- low-density amorphous InGaZnO4 (5.24 g/cm³), Ga atom (with a share of the trapped electrons; neighbours O at 1.84, 1.88 and 1.89 Å; nearest metal Zn at 2.56 Å; 1.67 Å from the defect) at an O vacancy holding one H (charge -1; as H on metal; the missing O was bonded to 1 Ga and 2 Zn; nearest metals Zn at 1.3 Å, Zn at 1.6 Å, Ga at 1.7 Å, In at 3.1 Å and Zn at 3.5 Å): r²SCAN (remark: not checked against measurements; a learned potential made the glass; metals trap two of the electrons, and in HSE06 such forms are almost never as stable as charge +1; without the cell's charged background, about 0.2 eV higher per unit of positive charge; with the core hole its sign may differ) ΔEB(Ga 1s, initial state) with respect to the pristine-film Ga average -0.28 eV, initial-state contribution to the Ga 1s binding energy shift, referenced to the same atom with no defect present 0.46 eV
- non-crystalline In–Ga–Zn oxide with [In]:[Ga]:[Zn] = 3:1:2, Ga atom (bonded to 4 O; 3.16 Å from the defect) at interstitial H (charge +1; as a hydroxyl; nearest metals Zn at 2.4 Å, In at 2.5 Å, In at 2.7 Å, Ga at 3.0 Å and In at 3.0 Å): r²SCAN (remark: not checked against measurements; a learned potential made the glass; without the cell's charged background, about 0.2 eV higher per unit of positive charge; with the core hole its sign may differ) ΔEB(Ga 1s, initial state) with respect to the pristine-film Ga average 0.01 eV, initial-state contribution to the Ga 1s binding energy shift, referenced to the same atom with no defect present 0.07 eV
- Ga2O3 (amorphous), Ga atom (neighbours O at 1.87, 2.01, 2.04 and 2.05 Å; H at 1.52 Å; nearest metal Ga at 3.10 Å; 1.52 Å from the defect) at an O vacancy holding two H (charge 0; as two H on metals; the missing O was bonded to 3 Ga; nearest metals Ga at 1.8 Å, Ga at 1.8 Å, Ga at 2.5 Å, Ga at 3.1 Å and Ga at 3.5 Å): r²SCAN (remark: not checked against measurements; a learned potential made the glass; with the core hole its sign may differ) ΔEB(Ga 1s, initial state) with respect to the pristine-film Ga average -0.29 eV, initial-state contribution to the Ga 1s binding energy shift, referenced to the same atom with no defect present -0.49 eV
- non-crystalline In–Ga–Zn oxide with [In]:[Ga]:[Zn] = 1:3:2, Ga atom (bonded to 5 O; 3.54 Å from the defect) at interstitial H (charge -1; as H on metal; nearest metals Zn at 1.6 Å, Ga at 1.8 Å, Zn at 2.8 Å, Zn at 2.9 Å and Ga at 2.9 Å): r²SCAN (remark: not checked against measurements; a learned potential made the glass; usually not the lowest form at this charge; without the cell's charged background, about 0.2 eV higher per unit of positive charge; with the core hole its sign may differ) ΔEB(Ga 1s, initial state) with respect to the pristine-film Ga average -0.38 eV, initial-state contribution to the Ga 1s binding energy shift, referenced to the same atom with no defect present -0.31 eV
- amorphous In-Ga-Zn oxide (In:Ga:Zn = 4:2:3), Ga atom (bonded to 4 O; 2.77 Å from the defect) at interstitial H (charge -1; as H on metal; nearest metals In at 1.8 Å, Zn at 1.8 Å, Ga at 2.8 Å, In at 2.9 Å and Zn at 3.0 Å): r²SCAN (remark: not checked against measurements; a learned potential made the glass; usually not the lowest form at this charge; without the cell's charged background, about 0.2 eV higher per unit of positive charge; with the core hole its sign may differ) ΔEB(Ga 1s, initial state) with respect to the pristine-film Ga average -0.33 eV, initial-state contribution to the Ga 1s binding energy shift, referenced to the same atom with no defect present -0.38 eV
- a-InGaO (In:Ga = 1:5), Ga atom (bonded to 4 O; to 5 O without the defect; 2.14 Å from the defect) at an O vacancy (charge +2; the missing O was bonded to 3 Ga; nearest metals Ga at 2.1 Å, Ga at 2.6 Å, Ga at 2.7 Å, Ga at 3.1 Å and Ga at 3.4 Å): r²SCAN (remark: not checked against measurements; a learned potential made the glass; includes a lasting rearrangement of the glass; without the cell's charged background, about 0.2 eV higher per unit of positive charge; with the core hole its sign may differ) ΔEB(Ga 1s, initial state) with respect to the pristine-film Ga average 0.04 eV, initial-state contribution to the Ga 1s binding energy shift, referenced to the same atom with no defect present 0.11 eV
- non-crystalline In–Ga–Zn oxide with [In]:[Ga]:[Zn] = 1:4:1, Ga atom (bonded to 5 O; 3.13 Å from the defect) at an O vacancy (charge 0; the missing O was bonded to 3 Ga; nearest metals Ga at 1.5 Å, Ga at 1.7 Å, Ga at 2.3 Å, Ga at 3.1 Å and Zn at 3.1 Å): r²SCAN (remark: not checked against measurements; a learned potential made the glass; with the core hole its sign may differ) ΔEB(Ga 1s, initial state) with respect to the pristine-film Ga average 0.21 eV, initial-state contribution to the Ga 1s binding energy shift, referenced to the same atom with no defect present -0.03 eV
- amorphous In-Ga oxide (In:Ga = 1:1), Ga atom (bonded to 4 O; 3.56 Å from the defect) at interstitial H (charge -1; as a hydroxyl; nearest metals Ga at 2.5 Å, In at 2.7 Å, Ga at 2.8 Å, In at 3.1 Å and Ga at 3.3 Å): r²SCAN (remark: not checked against measurements; a learned potential made the glass; it may ionize in a larger cell; metals trap two of the electrons, and in HSE06 such forms are almost never as stable as charge +1; includes a lasting rearrangement of the glass; without the cell's charged background, about 0.2 eV higher per unit of positive charge; with the core hole its sign may differ) ΔEB(Ga 1s, initial state) with respect to the pristine-film Ga average 0.06 eV, initial-state contribution to the Ga 1s binding energy shift, referenced to the same atom with no defect present 0.00 eV
- amorphous In-Ga-Zn oxide (In:Ga:Zn = 1:2:1), Ga atom (bonded to 4 O; 3.05 Å from the defect) at interstitial H (charge +1; as a hydroxyl; nearest metals Zn at 2.4 Å, In at 2.6 Å, In at 2.6 Å, Ga at 2.9 Å and Ga at 3.0 Å): r²SCAN (remark: not checked against measurements; a learned potential made the glass; without the cell's charged background, about 0.2 eV higher per unit of positive charge; with the core hole its sign may differ) ΔEB(Ga 1s, initial state) with respect to the pristine-film Ga average 0.12 eV, initial-state contribution to the Ga 1s binding energy shift, referenced to the same atom with no defect present 0.32 eV
- non-crystalline In–Ga–Zn oxide with [In]:[Ga]:[Zn] = 1:1:2, Ga atom (bonded to 4 O; 3.74 Å from the defect) (the lower in shift of 2 such) at an O vacancy holding one H (charge +1; as H on metal; the missing O was bonded to 1 In and 2 Zn; nearest metals Zn at 1.8 Å, Zn at 1.9 Å, In at 2.8 Å, Zn at 2.8 Å and Zn at 3.3 Å): r²SCAN (remark: not checked against measurements; a learned potential made the glass; without the cell's charged background, about 0.2 eV higher per unit of positive charge; with the core hole its sign may differ) ΔEB(Ga 1s, initial state) with respect to the pristine-film Ga average -0.34 eV, initial-state contribution to the Ga 1s binding energy shift, referenced to the same atom with no defect present -0.04 eV
- a-InGaO (In:Ga = 2:1), Ga atom (bonded to 5 O; 3.74 Å from the defect) at an O vacancy holding two H (charge +2; as one H on metal and a hydroxyl; the missing O was bonded to 3 In and 1 Ga; nearest metals In at 2.1 Å, Ga at 2.1 Å, In at 2.4 Å, In at 2.6 Å and In at 3.3 Å): r²SCAN (remark: not checked against measurements; a learned potential made the glass; without the cell's charged background, about 0.2 eV higher per unit of positive charge; with the core hole its sign may differ) ΔEB(Ga 1s, initial state) with respect to the pristine-film Ga average -0.01 eV, initial-state contribution to the Ga 1s binding energy shift, referenced to the same atom with no defect present 0.19 eV
- non-crystalline In–Ga–Zn oxide with [In]:[Ga]:[Zn] = 2:2:1, Ga atom (bonded to 5 O; 3.63 Å from the defect) at interstitial H (charge -1; as H on metal; nearest metals Ga at 1.7 Å, Zn at 1.7 Å, In at 3.0 Å, Ga at 3.0 Å and In at 3.2 Å): r²SCAN (remark: not checked against measurements; a learned potential made the glass; usually not the lowest form at this charge; includes a lasting rearrangement of the glass; without the cell's charged background, about 0.2 eV higher per unit of positive charge; with the core hole its sign may differ) ΔEB(Ga 1s, initial state) with respect to the pristine-film Ga average -0.15 eV, initial-state contribution to the Ga 1s binding energy shift, referenced to the same atom with no defect present 0.06 eV
- a-GaZnO (Ga:Zn = 5:1), Ga atom (with a share of the trapped electrons; neighbours O at 1.91, 1.93 and 1.93 Å; nearest metal Zn at 2.54 Å; 1.61 Å from the defect) at an O vacancy (charge 0; the missing O was bonded to 2 Ga and 2 Zn; nearest metals Zn at 1.6 Å, Ga at 1.6 Å, Zn at 2.2 Å, Ga at 2.3 Å and Ga at 3.2 Å): r²SCAN (remark: not checked against measurements; a learned potential made the glass; with the core hole its sign may differ) ΔEB(Ga 1s, initial state) with respect to the pristine-film Ga average -0.19 eV, initial-state contribution to the Ga 1s binding energy shift, referenced to the same atom with no defect present -0.38 eV
- amorphous In-Ga oxide (In:Ga = 3:1), Ga atom (bonded to 5 O; to 4 O without the defect; 3.44 Å from the defect) at an O vacancy (charge +2; the missing O was bonded to 2 In and 2 Ga; nearest metals In at 2.2 Å, Ga at 2.4 Å, In at 2.5 Å, Ga at 2.6 Å and Ga at 3.4 Å): r²SCAN (remark: not checked against measurements; a learned potential made the glass; includes a lasting rearrangement of the glass; without the cell's charged background, about 0.2 eV higher per unit of positive charge; with the core hole its sign may differ) ΔEB(Ga 1s, initial state) with respect to the pristine-film Ga average -0.10 eV, initial-state contribution to the Ga 1s binding energy shift, referenced to the same atom with no defect present -0.10 eV
- non-crystalline In–Ga–Zn oxide with [In]:[Ga]:[Zn] = 1:1:4, Ga atom (bonded to 4 O; 3.99 Å from the defect) at interstitial H (charge -1; as H on metal; nearest metals Zn at 1.6 Å, Zn at 1.7 Å, Zn at 2.9 Å, Ga at 3.2 Å and In at 3.5 Å): r²SCAN (remark: not checked against measurements; a learned potential made the glass; usually not the lowest form at this charge; includes a lasting rearrangement of the glass; without the cell's charged background, about 0.2 eV higher per unit of positive charge; with the core hole its sign may differ) ΔEB(Ga 1s, initial state) with respect to the pristine-film Ga average 0.44 eV, initial-state contribution to the Ga 1s binding energy shift, referenced to the same atom with no defect present -0.33 eV
- amorphous Ga-Zn oxide (Ga:Zn = 1:5), Ga atom (bonded to 4 O; 3.23 Å from the defect) at interstitial H (charge -1; as H on metal; nearest metals Zn at 1.7 Å, Zn at 2.0 Å, Zn at 2.2 Å, Zn at 3.0 Å and Ga at 3.2 Å): r²SCAN (remark: not checked against measurements; a learned potential made the glass; usually not the lowest form at this charge; without the cell's charged background, about 0.2 eV higher per unit of positive charge; with the core hole its sign may differ) ΔEB(Ga 1s, initial state) with respect to the pristine-film Ga average -0.03 eV, initial-state contribution to the Ga 1s binding energy shift, referenced to the same atom with no defect present -0.03 eV